We ran MACE-MPA-0 (machine-learned potential) on tetragonal MnCuCdAl (#99) and found that its minimum optical phonon frequency ω<sub>min</sub> at the Γ point (imaginary modes negative) is 98.25 cm^-1. When a neutral vacant In site (VIn) in monoclinic InAl<sub>5</sub> (#12) (indium-rich, 36 atoms/cell) is calculated with DFT-PBE (remark: doubtful), the E<sub>form</sub> is -0.02 eV. We ran DFT-PBEsol on a neutral vacant In site (VIn) in monoclinic InGa<sub>2</sub>As<sub>3</sub> (#8) (in-plane biaxial strain of +0.8%, (10-10) orientation (pseudocubic {211}), 24-atom simulation cell) and found that its theoretical E<sub>LUMO</sub> − E<sub>HOMO</sub> is 0.000 eV. We ran DFT-PBEsol on neutral antisite Ni on the Fe sublattice (NiFe) in orthorhombic FeNiB (#46) (24-atom supercell) and found that its electronic DOS in a window of about ±0.4 eV centered on the Fermi energy is 0.775 states/eV per atom, its spin polarization around the Fermi energy is -35.43 %, its net spin magnetic moment per cell is 14.7 μB and its largest local magnetic moment (spin contribution) is 1.841 μB. We ran DFT-r2SCAN on a neutral vacant Cu site (VCu) in orthorhombic Cu<sub>2</sub>InAlO<sub>4</sub> (#58) (32-atom supercell) (remark: doubtful) and found that its net spin magnetic moment per cell is 0.000 μB and its largest local magnetic moment (spin contribution) is 0.000 μB. When a Cu substitutional on Zn (CuZn) (site 1 of 2) in trigonal MgZn<sub>2</sub>O<sub>3</sub> (#156) (on 1 of 8 sublattice sites) is calculated with DFT-r2SCAN, the a-axis lattice constant is 3.220 Å, the lattice parameter c is 7.896 Å, the mean distance between the dopant and its 4 nearest neighbours is 1.987 Å and the relative change in mean atomic volume is -0.195 %. We ran SevenNet-l3i5 (machine-learned potential) on CsTlAgTiF6 (F-43m) and found that its maximum phonon frequency at Γ (simulation cell) is 550.0 cm^-1. When monoclinic ordered W<sub>0.5</sub>Mo<sub>0.5</sub>O<sub>3</sub> (#6) is calculated with rVV10 (remark: doubtful), the conduction-band effective mass is 0.85 m_e. When an ultrathin sheet of GaSe is calculated with DFT-PBEsol, the ionization potential (IP) is 5.53 eV. We ran DFT (LDA) on Sr3AsBr3 (Pm-3m, no. 221) and found that its atomic volume is 32.4 Å³ per atom. We ran DFT-PBEsol on the (100) surface of MgGeO3 (C2/m) (10.7 Å film) and found that its γ<sub>surf</sub> is 0.93 J/m^2. We ran DFT (LDA) on the (110) surface of CoTe2 (Pa-3) (4.4 Å film) (remark: doubtful: it includes the strain energy of another functional's geometry) and found that its γ<sub>surf</sub> is 0.85 J/m^2. When orthorhombic Cd<sub>4</sub>ZnS<sub>3</sub>Se<sub>2</sub> (#44) is calculated with DFT-PBEsol (remark: without LO-TO splitting), the highest-frequency Γ mode without LO–TO splitting is 308 cm^-1. When Tl3Al2GaSe5Te (Cm) is calculated with r2SCAN+D3(BJ), the crystallographic density D<sub>x</sub> is 6.068 g/cm3, the nearest-neighbor distance averaged over all atoms is 2.503 Å, the a-axis lattice constant is 20.36 Å, the b is 3.956 Å, the lattice parameter c is 9.597 Å and the interaxial angle β in the conventional cell is 116.9 °. When an ultrathin sheet of monoclinic MoO<sub>2</sub>Br<sub>2</sub> (#9) (2-layer stack) is calculated with HSE06@PBE (remark: doubtful: the step to a band edge, which was taken from another method's bands, may not hold here), the theoretical direct band gap is 2.301 eV. We ran DFT-PBE on a Ga substitutional on Al (GaAl) (site 4 of 5) in trigonal NbMoAl<sub>10</sub> (#149) (on 1 of 30 sublattice sites) and found that its a-axis lattice constant is 4.957 Å, its lattice parameter c is 8.980 Å, its mean distance between the dopant and its 12 nearest neighbours is 2.825 Å and its relative change in mean atomic volume is 0.154 %. When the (110) surface of InN (F-43m) (8.8 Å film) is calculated with PET-MAD-S 1.6 (machine-learned potential), the γ<sub>surf</sub> is 1.51 J/m^2. When an ultrathin sheet of rhombohedral Bi<sub>2</sub>Se<sub>3</sub> (#166) (3-layer stack) is calculated with PBE+D3(BJ), the cleaving energy is 0.41 J/m^2. When In substituting for Ge in GeSi2O6 (C2) (1 in 4) is calculated with DFT-PBEsol, the a-axis lattice constant is 8.915 Å, the b is 4.918 Å, the lattice parameter c is 5.562 Å, the mean distance between the dopant and its 4 nearest neighbours is 2.011 Å and the relative change in mean atomic volume is 3.551 %. When trigonal WCrP<sub>2</sub> (#156) is calculated with WC, the theoretical bandgap is 0.00 eV. When a neutral vacant Te site (VTe) in a sheet of GaTe (36-atom supercell) is calculated with DFT-HSE06 (remark: doubtful), the CBM depth below vacuum is 4.46 eV. We ran DFT (LDA) on L10 NiPt and found that its net magnetization is 0.52 μB per atom. In experiments on NiPt (disordered, Fm-3m), the saturation moment per atom is 0.25 μB (disordered, vibrating sample magnetometer). We ran rev-vdW-DF2 on a neutral S vacancy (site 2 of 6) in Sb4S3Se3 (Pm) (40-atom cell, from the pure elements) and found that its E<sub>form</sub> is 1.77 eV. We ran DFT-r2SCAN on a neutral O interstitial (O<sub>i</sub>) in trigonal Hf<sub>2</sub>TiC<sub>3</sub> (#164) (24-atom supercell) and found that its electronic DOS in a window of about ±0.4 eV centered on the Fermi energy is 0.135 states/eV per atom.